Relaxed structures from a DFT study of interstitial H near the interface of GeO2 on Ge(001)

They can include metastable forms and reference structures, such as a clean host or a free molecule. Learned potentials proposed many of the starting structures, and made any amorphous part.

A periodic cell (Ge124H7O63, charge -1), relaxed in r2SCAN:
194
Lattice="11.3532 0 0 0 11.3532 0 0.4811 -0.3806 28.5721" pbc="T T T"
O 8.17 2.006 0.039
O 4.843 4.803 0.02
H 4.276 9.363 0.058
O 5.802 0.585 0.591
O 8.252 8.041 0.741
Ge 9.499 9.366 0.75
O 3.12 2.854 0.835
H 11.046 5.479 1.052
Ge 1.904 7.527 1.294
Ge 7.226 1.333 1.402
Ge 1.911 1.678 1.357
Ge 4.216 4.076 1.513
Ge 3.783 9.193 1.481
Ge 10.091 4.413 1.588
Ge 7.222 6.982 1.73
Ge 11.283 8.522 2.5
Ge 8.644 11.06 2.578
Ge 0.092 2.741 2.726
Ge 2.847 5.685 2.721
Ge 2.941 11.187 2.683
Ge 5.862 2.81 2.817
Ge 5.616 8.364 2.895
Ge 8.642 5.605 3.102
Ge 9.966 1.236 4.062
Ge 4.402 1.277 4.124
Ge 1.381 9.844 4.084
Ge 7.14 9.879 4.142
Ge 1.484 4.197 4.161
Ge 10.171 7.102 4.233
Ge 4.28 6.924 4.301
Ge 7.176 4.155 4.359
Ge 2.948 2.736 5.523
Ge 8.645 2.678 5.609
Ge 2.847 8.443 5.574
Ge 8.606 8.466 5.56
Ge 5.769 11.252 5.625
Ge 11.395 11.261 5.564
Ge 0.113 5.585 5.652
Ge 5.729 5.564 5.722
Ge 1.498 1.331 6.956
Ge 7.207 1.299 7.048
Ge 10.034 4.142 7.028
Ge 7.207 7.04 7.011
Ge 4.32 9.829 7.004
Ge 9.998 9.857 7.037
Ge 4.321 4.109 7.071
Ge 1.519 7.002 7.064
Ge 2.912 -0.082 8.396
Ge 11.472 2.738 8.435
Ge 8.606 5.592 8.412
Ge 5.772 8.431 8.437
Ge 11.425 8.417 8.447
Ge 8.609 -0.096 8.494
Ge 5.785 2.717 8.461
Ge 2.937 5.576 8.483
Ge 7.205 4.182 9.844
Ge 1.527 9.839 9.834
Ge 4.335 1.304 9.851
Ge 10.065 1.329 9.882
Ge 1.515 4.145 9.896
Ge 4.389 6.995 9.882
Ge 10.011 6.988 9.869
Ge 7.178 9.834 9.899
Ge 5.725 -0.104 11.292
Ge 11.491 -0.118 11.28
Ge 2.962 2.728 11.305
Ge 8.652 2.801 11.256
Ge 5.795 5.56 11.303
Ge 11.44 5.578 11.29
Ge 2.964 8.445 11.269
Ge 8.607 8.404 11.307
Ge 7.157 1.403 12.589
Ge 1.577 1.264 12.723
Ge 4.368 4.158 12.745
Ge 1.539 7.014 12.657
Ge 7.192 6.977 12.737
Ge 10.077 9.818 12.693
Ge 10.057 4.173 12.758
Ge 4.339 9.839 12.778
Ge 8.586 -0.023 13.908
Ge 11.533 2.698 14.097
Ge 2.923 5.608 14.109
Ge 11.534 8.4 14.143
Ge 5.802 2.732 14.154
Ge 8.643 5.62 14.182
Ge 5.752 8.383 14.162
Ge 2.947 -0.111 14.28
Ge 7.283 9.875 15.345
Ge 10.038 1.252 15.389
Ge 1.588 4.122 15.527
Ge 7.216 4.176 15.57
Ge 4.253 7.026 15.63
Ge 10.141 6.988 15.6
Ge 4.477 1.263 15.663
Ge 1.522 9.783 15.74
Ge 9.146 8.984 16.615
Ge 8.902 2.886 16.774
Ge 10.882 10.797 16.776
Ge 5.978 -0.223 16.931
Ge 3.312 3.033 16.944
Ge 11.308 5.273 16.92
Ge 5.621 5.471 16.909
O 10.018 4.13 17.32
Ge 2.927 8.39 17.277
O 4.491 4.238 17.53
H 6.853 0.633 17.845
O 6.374 6.421 18.227
O 8.4 8.899 18.24
O 8.469 2.155 18.339
H 0.523 5.583 18.285
O 10.857 0.182 18.416
Ge 4.67 9.699 18.421
O 2.56 2.455 18.451
O 2.077 7.357 18.531
O 10.66 7.489 19.341
O 3.923 11.033 19.33
O 6.832 3.932 19.63
O 1.157 9.667 19.617
Ge 9.219 8.444 19.712
O 5.479 8.715 19.673
Ge 8.335 3.028 19.835
Ge 6.378 7.219 19.791
Ge 0.966 7.938 19.77
Ge 11.19 10.773 19.947
Ge 2.721 2.981 20.107
O 9.751 3.97 20.2
O 3.917 4.245 20.263
O 7.978 7.509 20.487
O 1.225 3.724 20.581
O 9.807 9.863 20.572
Ge 5.568 4.403 20.765
Ge 4.077 0.191 20.977
O 0.442 0.624 21.024
O 5.74 6.123 21.019
O 3.165 1.664 21.162
O 8.133 1.903 21.155
O 5.756 0.55 21.34
Ge 11.036 3.843 21.382
O 1.283 7.522 21.434
O 3.559 10.263 22.036
Ge 6.668 1.83 22.095
O 5.83 3.384 22.18
O 10.954 5.363 22.197
O 10.728 2.608 22.573
O 5.81 8.471 22.591
Ge 11.563 1.076 22.703
Ge 0.534 6.695 22.8
Ge 4.533 9.494 23.27
O 10.63 -0.177 23.446
O 1.72 1.252 23.553
H 4.234 3.411 23.566
O 7.102 1.501 23.733
O 3.323 3.687 23.734
O 7.865 6.488 23.654
O 10.606 7.574 23.665
O 1.866 6.21 23.81
Ge 6.277 7.229 23.768
O 4.888 6.14 23.912
O 3.396 8.546 24.2
O 5.215 10.814 24.206
Ge 3.36 6.809 24.531
Ge 2.297 2.564 24.57
Ge 9.349 6.761 24.624
O 8.217 10.395 24.572
Ge 6.788 0.054 24.661
Ge 9.78 -0.209 24.989
O 0.884 3.484 24.957
O 10.038 5.231 25.105
O 6.23 8.277 25.183
H 9.637 1.161 25.615
O 3.208 1.861 25.901
O 1.911 10.706 25.88
Ge 11.218 4.355 26.054
O 8.863 7.645 26.067
O 10.546 10 26.072
O 3.283 6.4 26.232
O 6.682 0.635 26.306
O 1 7.877 26.346
Ge 7.213 7.985 26.597
Ge 0.784 9.575 26.622
Ge 2.914 0.423 26.839
O 10.372 3.068 26.893
O 0.791 5.277 27.216
O 6.44 6.577 27.258
Ge 1.9 6.671 27.326
O 4.322 10.869 27.329
O 6.983 9.433 27.555
Ge 6.065 10.946 27.56
O 8.001 4.269 27.68
O 1.909 0.802 28.262
Ge 9.296 3.239 28.286
Ge 6.825 5.338 28.45
O 1.116 9.691 28.356
H 1.304 10.64 28.532

A periodic cell (Ge124H7O63, net moment 1 μB), relaxed in r2SCAN:
194
Lattice="11.3532 0 0 0 11.3532 0 0.4811 -0.3806 28.5721" pbc="T T T"
O 8.185 1.997 0.021
O 4.89 4.858 0.066
H 4.291 9.345 0.05
O 5.798 0.575 0.572
O 3.151 2.848 0.811
O 8.436 8.12 0.848
H 11.077 5.465 1.042
Ge 9.629 9.412 1.227
Ge 1.953 7.489 1.269
Ge 7.198 1.363 1.361
Ge 1.951 1.671 1.365
Ge 4.236 4.072 1.512
Ge 3.808 9.187 1.477
Ge 10.123 4.396 1.571
Ge 7.31 7.019 1.714
Ge 0.083 8.419 2.645
Ge 0.133 2.744 2.723
Ge 2.871 5.665 2.732
Ge 2.985 11.186 2.685
Ge 8.568 11.166 2.68
Ge 5.87 2.811 2.826
Ge 5.651 8.35 2.876
Ge 8.672 5.583 3.087
Ge 4.431 1.268 4.141
Ge 10.028 1.261 4.093
Ge 1.456 9.872 4.136
Ge 1.508 4.189 4.178
Ge 7.132 9.842 4.184
Ge 4.318 6.911 4.295
Ge 10.17 7.047 4.285
Ge 7.204 4.147 4.359
Ge 2.977 2.729 5.536
Ge 8.669 2.678 5.626
Ge 2.898 8.43 5.593
Ge 8.631 8.456 5.589
Ge 11.424 11.256 5.595
Ge 0.149 5.563 5.687
Ge 5.756 5.551 5.725
Ge 5.789 11.253 5.654
Ge 1.529 1.332 6.977
Ge 7.225 7.025 7.028
Ge 4.348 9.821 7.031
Ge 7.237 1.294 7.065
Ge 4.348 4.103 7.081
Ge 10.058 4.131 7.054
Ge 1.552 6.997 7.079
Ge 10.024 9.85 7.057
Ge 2.935 -0.088 8.414
Ge 8.628 5.583 8.43
Ge 8.635 -0.102 8.511
Ge 0.143 2.729 8.457
Ge 5.81 2.711 8.473
Ge 2.965 5.567 8.496
Ge 5.798 8.422 8.456
Ge 11.454 8.409 8.46
Ge 1.549 9.833 9.849
Ge 4.359 1.298 9.864
Ge 10.088 1.32 9.9
Ge 1.539 4.141 9.909
Ge 7.226 4.175 9.858
Ge 4.412 6.988 9.897
Ge 10.035 6.981 9.88
Ge 7.202 9.828 9.914
Ge 5.746 -0.11 11.303
Ge 11.513 -0.126 11.295
Ge 2.984 2.722 11.317
Ge 8.673 2.795 11.268
Ge 5.816 5.553 11.316
Ge 11.462 5.571 11.3
Ge 2.986 8.439 11.279
Ge 8.63 8.396 11.317
Ge 7.176 1.398 12.598
Ge 1.596 1.258 12.733
Ge 1.558 7.009 12.663
Ge 7.213 6.972 12.747
Ge 10.096 9.811 12.704
Ge 4.388 4.153 12.755
Ge 10.077 4.167 12.767
Ge 4.359 9.834 12.787
Ge 8.602 -0.03 13.914
Ge 11.55 2.692 14.105
Ge 2.941 5.604 14.113
Ge 11.553 8.391 14.149
Ge 5.821 2.728 14.163
Ge 8.662 5.614 14.19
Ge 5.769 8.376 14.168
Ge 2.966 -0.116 14.287
Ge 7.297 9.869 15.35
Ge 10.05 1.248 15.394
Ge 1.604 4.121 15.528
Ge 7.234 4.174 15.579
Ge 4.267 7.022 15.634
Ge 10.16 6.98 15.607
Ge 4.495 1.26 15.668
Ge 1.537 9.777 15.741
Ge 9.16 8.975 16.615
Ge 8.916 2.88 16.783
Ge 10.895 10.789 16.769
Ge 5.993 -0.226 16.934
Ge 3.326 3.032 16.941
Ge 11.326 5.264 16.928
Ge 5.635 5.471 16.914
O 10.043 4.114 17.324
Ge 2.936 8.384 17.279
O 4.506 4.234 17.53
H 6.869 0.627 17.849
O 6.377 6.431 18.229
O 8.41 8.89 18.236
O 8.464 2.157 18.346
H 0.542 5.573 18.291
O 10.869 0.176 18.404
O 2.559 2.46 18.441
Ge 4.67 9.708 18.418
O 2.084 7.346 18.525
O 10.662 7.473 19.347
O 3.917 11.053 19.305
O 6.8 3.931 19.616
O 1.165 9.651 19.606
Ge 9.225 8.438 19.712
O 5.48 8.73 19.673
Ge 8.308 3.037 19.836
Ge 6.378 7.234 19.79
Ge 0.971 7.923 19.764
Ge 11.202 10.762 19.932
Ge 2.701 3.002 20.092
O 9.716 3.99 20.204
O 3.883 4.279 20.252
O 1.195 3.737 20.547
O 7.976 7.519 20.493
O 9.819 9.86 20.564
Ge 5.539 4.422 20.747
Ge 4.048 0.21 20.954
O 0.465 0.616 21.001
O 5.732 6.138 21.017
O 3.148 1.69 21.155
O 8.101 1.922 21.164
O 5.725 0.555 21.344
Ge 11.016 3.846 21.366
O 1.288 7.501 21.429
O 3.518 10.274 21.999
Ge 6.625 1.853 22.083
O 5.782 3.402 22.163
O 10.938 5.35 22.211
O 10.725 2.599 22.548
O 5.77 8.486 22.573
Ge 11.552 1.064 22.672
Ge 0.516 6.69 22.79
Ge 4.484 9.508 23.237
O 10.585 -0.185 23.383
H 4.206 3.368 23.529
O 1.685 1.21 23.571
O 7.829 6.495 23.643
O 10.584 7.573 23.649
O 7.024 1.54 23.735
Ge 6.24 7.239 23.741
O 3.309 3.655 23.75
O 1.823 6.217 23.843
O 4.85 6.154 23.91
O 3.344 8.564 24.166
O 5.141 10.824 24.2
Ge 3.327 6.835 24.519
O 8.137 10.411 24.492
Ge 6.715 0.074 24.628
Ge 2.272 2.532 24.566
Ge 9.324 6.759 24.598
Ge 9.699 -0.193 24.898
O 0.872 3.484 24.93
O 10.007 5.233 25.11
O 6.187 8.287 25.162
H 9.569 1.179 25.524
O 3.148 1.821 25.921
O 1.855 10.642 25.949
Ge 11.208 4.353 26.024
O 8.841 7.651 26.04
O 10.43 10.004 25.993
O 3.247 6.488 26.24
O 6.643 0.628 26.288
O 0.874 7.887 26.435
Ge 7.193 8.002 26.55
Ge 0.627 9.591 26.626
Ge 2.877 0.383 26.857
O 10.381 3.056 26.874
O 0.787 5.259 27.201
O 6.451 6.592 27.248
Ge 1.85 6.679 27.318
O 4.296 10.841 27.343
O 6.972 9.426 27.547
Ge 6.044 10.931 27.538
O 8.021 4.267 27.682
O 1.901 0.753 28.304
Ge 9.318 3.232 28.268
Ge 6.878 5.376 28.438
O 0.695 9.812 28.388
H 1.012 10.738 28.531

A periodic cell (Ge124H7O63, charge -1), relaxed in r2SCAN:
194
Lattice="11.3532 0 0 0 11.3532 0 0.4811 -0.3806 28.5721" pbc="T T T"
O 8.216 1.973 0.002
O 0.884 1.353 0.129
O 4.942 4.824 0.116
O 5.832 0.527 0.536
O 3.102 2.829 0.856
O 8.558 8.113 0.854
H 11.14 5.436 1.073
Ge 3.981 9.296 1.114
Ge 7.217 1.334 1.326
Ge 2.099 7.504 1.282
Ge 9.693 9.412 1.331
Ge 1.92 1.664 1.514
Ge 4.232 4.02 1.532
Ge 10.199 4.347 1.585
Ge 7.371 7.077 1.739
Ge 0.185 8.371 2.63
Ge 3.064 11.114 2.634
Ge 8.584 11.162 2.682
Ge 5.886 2.766 2.819
Ge 2.906 5.649 2.751
Ge 5.645 8.435 2.8
Ge 0.187 2.772 2.869
Ge 8.71 5.564 3.057
Ge 4.425 1.245 4.13
Ge 10.043 1.258 4.12
Ge 1.502 9.885 4.114
Ge 4.375 6.939 4.245
Ge 7.146 9.839 4.179
Ge 7.225 4.135 4.33
Ge 1.544 4.241 4.26
Ge 10.187 7.05 4.266
Ge 3.006 2.73 5.548
Ge 8.669 2.668 5.626
Ge 2.928 8.427 5.562
Ge 8.649 8.455 5.577
Ge 11.445 11.236 5.59
Ge 5.808 11.258 5.644
Ge 0.169 5.613 5.719
Ge 5.778 5.55 5.689
Ge 1.548 1.322 6.966
Ge 10.075 4.132 7.037
Ge 7.245 7.013 7.008
Ge 4.37 9.816 7.01
Ge 7.242 1.293 7.07
Ge 4.38 4.109 7.073
Ge 1.587 7.027 7.09
Ge 10.044 9.841 7.053
Ge 2.954 -0.099 8.399
Ge 0.16 2.723 8.439
Ge 8.643 5.574 8.416
Ge 5.813 8.41 8.435
Ge 8.647 -0.109 8.5
Ge 5.824 2.713 8.473
Ge 2.987 5.567 8.487
Ge 11.476 8.418 8.466
Ge 4.369 1.293 9.85
Ge 1.569 9.836 9.847
Ge 10.102 1.315 9.883
Ge 1.556 4.135 9.893
Ge 7.243 4.171 9.851
Ge 4.428 6.985 9.887
Ge 10.053 6.972 9.865
Ge 7.213 9.818 9.898
Ge 5.752 -0.123 11.285
Ge 11.528 -0.126 11.284
Ge 2.995 2.713 11.305
Ge 8.686 2.784 11.254
Ge 5.83 5.547 11.303
Ge 11.473 5.559 11.284
Ge 3 8.433 11.27
Ge 8.641 8.384 11.3
Ge 7.183 1.387 12.575
Ge 1.57 6.997 12.643
Ge 1.608 1.254 12.725
Ge 4.402 4.146 12.74
Ge 7.221 6.963 12.734
Ge 10.11 9.801 12.682
Ge 10.087 4.155 12.751
Ge 4.367 9.828 12.777
Ge 8.606 -0.045 13.885
Ge 5.834 2.715 14.146
Ge 11.557 2.682 14.092
Ge 2.95 5.594 14.095
Ge 11.566 8.377 14.128
Ge 8.666 5.595 14.17
Ge 5.771 8.364 14.153
Ge 2.977 -0.123 14.277
Ge 7.304 9.854 15.322
Ge 10.051 1.232 15.364
Ge 1.618 4.107 15.508
Ge 7.245 4.156 15.57
Ge 4.269 7.01 15.622
Ge 10.17 6.955 15.575
Ge 4.511 1.252 15.656
Ge 1.549 9.762 15.726
Ge 9.159 8.939 16.578
Ge 10.884 10.756 16.719
Ge 8.931 2.86 16.775
Ge 3.335 3.022 16.926
Ge 11.34 5.251 16.902
Ge 5.635 5.452 16.894
Ge 6.014 11.114 16.913
O 10.08 4.077 17.306
Ge 2.95 8.384 17.278
O 4.489 4.243 17.535
H 6.896 0.612 17.824
O 6.378 6.433 18.189
O 8.405 8.83 18.196
O 10.814 0.152 18.343
O 8.468 2.133 18.331
H 0.555 5.593 18.259
O 2.554 2.437 18.409
Ge 4.695 9.706 18.407
O 2.093 7.384 18.553
O 10.677 7.469 19.344
O 3.95 11.063 19.275
O 6.781 3.907 19.569
O 1.126 9.698 19.632
Ge 9.209 8.395 19.682
O 5.503 8.726 19.662
Ge 8.28 3.006 19.824
Ge 6.365 7.207 19.764
Ge 0.969 7.964 19.78
Ge 11.116 10.773 19.891
Ge 2.658 2.947 20.075
O 9.676 3.992 20.16
O 3.89 4.159 20.298
O 1.17 3.749 20.476
O 7.969 7.464 20.464
O 9.754 9.841 20.517
Ge 5.55 4.388 20.741
Ge 4.014 0.213 20.936
O 11.614 0.701 20.927
O 5.667 6.118 20.958
O 2.945 1.577 21.114
O 8.085 1.894 21.153
O 5.657 0.679 21.306
Ge 10.994 3.868 21.299
O 1.287 7.554 21.448
O 3.527 10.214 21.916
Ge 6.626 1.877 22.126
O 10.936 5.393 22.101
O 5.929 3.49 22.195
O 10.694 2.689 22.54
Ge 11.335 1.07 22.615
O 5.714 8.407 22.629
Ge 0.483 6.705 22.768
O 10.197 -0.093 23.179
Ge 4.453 9.505 23.213
O 1.397 1.017 23.633
O 10.501 7.544 23.579
O 7.07 1.478 23.746
O 7.748 6.436 23.715
O 3.505 2.864 23.755
Ge 6.167 7.202 23.842
O 1.776 6.249 23.857
O 4.729 6.161 24.024
O 5.112 10.861 24.084
H 4.003 3.566 24.191
O 3.273 8.644 24.175
O 8.011 10.242 24.449
Ge 6.674 0.019 24.631
Ge 2.119 2.278 24.624
Ge 9.301 6.716 24.584
Ge 3.225 6.941 24.587
O 0.924 3.541 24.799
Ge 9.592 10.965 24.8
O 10.059 5.222 25.076
O 6.138 8.252 25.259
O 10.64 9.744 25.465
H 9.461 0.866 25.637
Ge 11.241 4.297 25.975
O 8.862 7.615 26.029
O 2.595 1.523 26.129
O 6.706 0.51 26.303
O 3.106 6.697 26.309
H 11.385 0.877 26.472
Ge 7.226 7.929 26.589
O 10.359 3.021 26.798
O 0.459 7.605 26.851
Ge 11.476 9.3 26.918
O 1.662 10.164 26.945
Ge 1.408 0.568 27.012
O 4.454 10.621 27.069
O 0.924 5.019 27.192
O 6.492 6.495 27.237
H 4.024 9.782 27.272
Ge 1.76 6.562 27.473
Ge 6.128 10.764 27.54
O 7.168 9.331 27.618
O 8.09 4.258 27.752
Ge 9.391 3.192 28.269
O 10.571 9.775 28.342
Ge 6.929 5.352 28.502

A periodic cell (Ge124H7O63, charge +1), relaxed in r2SCAN:
194
Lattice="11.3532 0 0 0 11.3532 0 0.4811 -0.3806 28.5721" pbc="T T T"
H 4.244 9.301 0.007
O 5.004 4.708 0.052
O 5.808 0.587 0.523
O 8.678 7.913 0.648
O 3.172 2.749 0.796
H 11.196 5.362 1.007
Ge 10.123 8.84 1.042
Ge 7.221 1.394 1.257
O 9.627 10.514 1.269
Ge 2.003 1.561 1.435
Ge 2.114 7.366 1.405
Ge 4.304 3.936 1.484
Ge 10.219 4.298 1.515
Ge 3.913 9.145 1.474
Ge 7.48 6.957 1.636
Ge 8.649 11.266 2.591
Ge 0.226 2.691 2.74
Ge 3.089 11.122 2.727
Ge 5.937 2.745 2.829
Ge 3.022 5.533 2.77
Ge 0.311 8.197 2.828
Ge 5.811 8.307 2.798
Ge 8.78 5.498 3.039
Ge 10.121 1.249 4.105
Ge 7.29 9.798 4.096
Ge 4.538 1.196 4.167
Ge 1.597 4.124 4.197
Ge 1.561 9.856 4.189
Ge 7.286 4.101 4.337
Ge 4.465 6.879 4.256
Ge 10.224 6.915 4.348
Ge 3.072 2.667 5.547
Ge 8.748 2.645 5.628
Ge 3.015 8.373 5.584
Ge 8.723 8.411 5.581
Ge 0.143 11.232 5.614
Ge 5.944 11.191 5.621
Ge 0.262 5.49 5.728
Ge 5.857 5.511 5.716
Ge 1.616 1.292 6.989
Ge 7.312 6.988 7.024
Ge 4.47 9.779 7.004
Ge 7.331 1.253 7.065
Ge 4.438 4.065 7.07
Ge 10.143 4.078 7.07
Ge 1.659 6.957 7.083
Ge 10.109 9.806 7.057
Ge 8.717 5.548 8.424
Ge 3.039 11.22 8.392
Ge 0.227 2.681 8.471
Ge 5.891 2.671 8.463
Ge 3.057 5.522 8.498
Ge 0.194 8.371 8.452
Ge 5.884 8.379 8.456
Ge 8.72 11.21 8.511
Ge 7.305 4.141 9.842
Ge 1.64 9.801 9.831
Ge 4.435 1.266 9.854
Ge 10.167 1.277 9.905
Ge 1.618 4.109 9.911
Ge 4.491 6.953 9.895
Ge 10.117 6.95 9.872
Ge 7.276 9.797 9.911
Ge 5.814 -0.141 11.295
Ge 3.059 2.688 11.313
Ge 8.744 2.762 11.255
Ge 5.893 5.516 11.303
Ge 11.535 5.543 11.295
Ge 3.059 8.408 11.27
Ge 8.704 8.365 11.307
Ge 0.246 11.189 11.284
Ge 7.236 1.378 12.583
Ge 1.666 1.23 12.727
Ge 4.46 4.13 12.745
Ge 7.273 6.947 12.732
Ge 1.622 6.991 12.653
Ge 10.17 9.782 12.689
Ge 10.139 4.14 12.753
Ge 4.418 9.811 12.78
Ge 8.665 -0.055 13.879
Ge 0.255 2.665 14.086
Ge 3.006 5.587 14.091
Ge 0.263 8.369 14.146
Ge 5.888 2.708 14.159
Ge 8.719 5.592 14.17
Ge 5.818 8.345 14.155
Ge 3.029 -0.137 14.288
Ge 7.354 9.845 15.307
Ge 10.095 1.229 15.363
Ge 1.662 4.107 15.491
Ge 7.291 4.168 15.572
Ge 4.301 7.007 15.633
Ge 10.21 6.954 15.588
Ge 4.558 1.248 15.666
Ge 1.583 9.768 15.745
Ge 9.198 8.948 16.589
Ge 10.921 10.775 16.748
Ge 8.978 2.869 16.761
Ge 3.368 3.029 16.916
Ge 11.389 5.247 16.9
Ge 5.673 5.458 16.904
Ge 6.067 11.105 16.9
O 10.154 4.052 17.314
Ge 2.972 8.389 17.3
O 4.529 4.239 17.529
H 6.953 0.593 17.816
H 0.619 5.616 18.245
O 6.394 6.447 18.206
O 8.402 8.863 18.188
O 8.466 2.14 18.301
O 10.835 0.207 18.36
O 2.537 2.489 18.389
Ge 4.73 9.717 18.389
O 2.111 7.437 18.613
O 3.975 -0.246 19.206
O 10.677 7.538 19.316
O 6.753 3.902 19.538
Ge 9.204 8.449 19.68
O 5.51 8.754 19.674
O 1.133 9.774 19.654
Ge 8.258 3.012 19.788
Ge 6.377 7.235 19.774
Ge 0.954 8.041 19.793
Ge 11.116 10.838 19.918
Ge 2.632 3.012 20.049
O 9.651 3.994 20.132
O 3.86 4.229 20.279
O 1.143 3.806 20.464
O 7.975 7.515 20.478
O 9.75 9.894 20.52
Ge 5.53 4.415 20.702
Ge 3.986 0.268 20.86
O 11.591 0.762 20.987
O 5.682 6.136 20.966
O 2.925 1.628 21.069
O 8.067 1.909 21.128
O 5.627 0.664 21.319
Ge 10.963 3.918 21.272
O 1.157 7.677 21.5
O 3.437 10.3 21.85
O 10.846 5.459 22.031
Ge 6.596 1.9 22.075
O 5.876 3.498 22.158
O 10.721 2.8 22.595
O 5.502 8.388 22.629
Ge 11.257 1.143 22.66
Ge 11.596 6.831 22.74
O 10.107 -0.051 23.154
Ge 4.309 9.576 23.16
O 10.161 7.588 23.47
O 3.309 2.981 23.619
O 7.042 1.485 23.695
O 7.431 6.374 23.744
O 1.176 1.127 23.871
H 3.738 3.791 23.922
Ge 5.877 7.195 23.871
O 1.421 6.468 23.993
O 3.054 8.813 24.102
O 5.006 10.867 24.118
O 4.369 6.259 24.162
Ge 9.029 6.703 24.503
O 7.917 10.247 24.468
Ge 6.592 0.049 24.567
Ge 2.899 7.167 24.628
Ge 2.059 2.404 24.682
Ge 9.522 10.941 24.761
O 9.876 5.209 24.9
O 1.148 3.84 25.131
O 5.915 8.274 25.266
O 10.527 9.674 25.476
H 9.475 0.811 25.663
Ge 11.109 4.512 25.93
O 8.652 7.583 25.983
O 2.821 1.645 26.075
O 6.561 0.602 26.23
O 1.739 10.273 26.329
O 2.647 7.202 26.38
Ge 7.039 7.975 26.558
O 10.437 3.121 26.772
Ge 11.465 10.018 26.902
Ge 2.754 0.182 27.004
O 11.629 5.73 27.116
O 6.332 6.578 27.33
O 4.277 10.749 27.325
O 6.959 9.415 27.55
Ge 6.012 10.913 27.504
O 8.124 4.344 27.585
Ge 1.478 6.897 27.646
H 10.833 -0.295 27.787
O 11.584 8.463 27.942
Ge 9.37 3.244 28.174
Ge 6.922 5.329 28.417
O 1.874 0.491 28.498
O 8.635 1.655 28.454
